DFT results

Crystal	Space group	System	Functional	Remark	Result
monoclinic HfO₂	-	H in an interstitial position complexed with Mg replacing Hf (Hᵢ–Mg_Hf), net magnetization 0 μB (q = +1), 1 μB (q = 0)	HSE06	one charge is never the lowest (negative U); one vibration describes it poorly; from an extrapolated curve; such barriers missed their lab check, and real ones can be far lower	classical capture barrier from the configuration-coordinate curves (electron capture at charge +1) 0.00 eV; Marcus capture barrier (electron capture at charge +1) 0.02 eV
4H-SiC	P63mc	Al on Si's site next to Ge on Si's site, on the hexagonal site of Si and the hexagonal site of Si, net spin 1 μB at charge 0 and 0 μB at charge -1	HSE06	the pair isn't bound at some charges; from an extrapolated curve; such barriers missed their lab check, and real ones can be far lower	classical capture barrier from the configuration-coordinate curves (hole capture at charge -1) 0.00 eV; Marcus capture barrier (hole capture at charge -1) 0.00 eV
alpha-quartz SiO₂	-	H in an interstitial position complexed with S replacing O (Hᵢ–S_O), overall spin moment 1 μB when the defect charge is 0, 0 μB when it is -1, metastable arrangement when it is -1	r2SCAN	one charge is never the lowest (negative U); one vibration describes it poorly; such barriers missed their lab check, and real ones can be far lower	classical capture barrier from the configuration-coordinate curves (electron capture at charge 0) 0.00 eV; Marcus capture barrier (electron capture at charge 0) 0.00 eV
Ga1 N1	-	N monovacancy complexed with Be replacing Ga (VN–BeGa), net magnetization 0 μB (q = +2), 1 μB (q = +1)	r2SCAN	one charge is never the lowest (negative U); from an extrapolated curve; such barriers missed their lab check, and real ones can be far lower	classical capture barrier from the configuration-coordinate curves (electron capture at charge +2) 0.21 eV
α-Al2O3	R-3c	Ge on Al's site, net spin 0 μB at charge -1 and 1 μB at charge -2	HSE06	one charge is never the lowest (negative U); such barriers missed their lab check, and real ones can be far lower	classical capture barrier from the configuration-coordinate curves (electron capture at charge -1) 0.34 eV
diamond cubic Si	Fd-3m	S on Si's site next to interstitial O, net spin 1 μB at charge +1 and 0 μB at charge 0, in a metastable form at charge 0	HSE06	such barriers missed their lab check, and real ones can be far lower	classical capture barrier from the configuration-coordinate curves (electron capture at charge +1) 0.18 eV; Marcus capture barrier (electron capture at charge +1) 0.06 eV